## (001) Sc4TiO4Se4 surface (space group C2/m, No. 12), 16.2 Å film
r²SCAN results
density of states within about 0.2 eV of the Fermi level: 0.089 states/eV per atom

## Ti4SnSiN2 (space group P-6m2), neutral Si-on-Sn antisite, 32-atom cell, from the pure elements
PET-OMat-S (machine-learned potential) results
formation energy: -0.25 eV

## Ti3Br5Cl (space group Cm, No. 8)
LDA results
hole mass (harmonic mean over directions): 0.887 m_e

## V4ZnGeC2 (space group P-6m2, No. 187), nitrogen atom occupying a carbon lattice site (N_C), 1 in 8
mBEEF results
remark: doubtful: it includes the strain energy of another functional's geometry
substitution energy: -1.11 eV

## tungsten carbide (W4C3) (space group I4/mmm, No. 139), silicon atom occupying a carbon lattice site (Si_C) (site 2 of 2), 1 in 15
SG4 results
remark: doubtful: it includes the strain energy of another functional's geometry
substitution energy: 3.15 eV

## intermetallic WMoCr, (100)-oriented film, about 9 Å thick (on the ordered crystal's own axes), with Fe for the outermost Cr
GGA-PBEsol results
density of states within about 0.2 eV of the Fermi level: 0.833 states/eV per atom
spin polarisation near the Fermi level: -7.67 %
largest spin moment on one atom: 1.290 μB

## CdInSbSe, (11-20)-oriented film, about 9 Å thick (on the ordered crystal's own axes)
HSE06 results
calculated band gap: 1.79 eV

## ZrPd5Ag2 (space group I4/mmm), (100) surface, 10.1 Å film
EV93 results
density of states within about 0.2 eV of the Fermi level: 0.303 states/eV per atom

## InGaAsSb (space group P4mm, No. 99), silicon atom occupying an arsenic lattice site (Si_As), 1 in 8
r²SCAN results
density of states within about 0.4 eV of the Fermi level: 0.348 states/eV per atom

## RuPtNi2Al2 (space group P4mm), (110) surface, 3.9 Å film
r2SCAN+rVV10 results
density of states within about 0.2 eV of the Fermi level: 0.785 states/eV per atom

## (001) intermetallic MgScNi surface (space group Cmcm, No. 63), 3.8 Å film
HSEsol results
density of states within about 0.2 eV of the Fermi level: 0.705 states/eV per atom

## BiSb5Te9 (space group P3m1, No. 156)
HSE06+D3(BJ) results
calculated widest gap near the Fermi level: 0.500 eV
calculated gap between filled and empty levels: 0.500 eV

## intermetallic TaMnCo2 (space group Fm-3m, No. 225), neutral tantalum vacancy (V_Ta), 32-atom cell
GGA-PBEsol results
density of states within about 0.4 eV of the Fermi level: 0.728 states/eV per atom
spin polarisation near the Fermi level: 18.02 %
net spin moment of the cell: 42.2 μB
largest spin moment on one atom: 3.208 μB

## hafnium titanium vanadium nitride (HfTi2V2N5) (space group I4/mmm, No. 139)
r²SCAN results
volume: 9.7 Å³ per atom

## Ba2NiSbO6 (space group I4/mmm, No. 139), strontium atom occupying a barium lattice site (Sr_Ba), 1 in 6
r²SCAN results
lattice constant a: 5.650 Å
lattice constant c: 7.985 Å
mean distance from the doped site to its 12 nearest neighbours: 2.787 Å
change in volume per atom: -1.244 %

## Pt2CuIn4 (space group R-3m), (11-20) surface, 8.6 Å film
r²SCAN results
work function: 4.37 eV